Simulation summary

We ran r²SCAN on intergranular diffusion of Ru along the Σ5 (001) twist grain boundary of fcc Ir (remark: this method missed its lab check) and found that its energy of substitutional Ru above the most favourable Ru configuration there is 0.00 eV, its ΔE(Ru_Ir–V_Ir) vs. the lowest-energy Ru configuration there is 1.13 eV and its interstitial or interstitialcy Ru defect energy, with the most stable Ru state there as zero is 2.66 eV.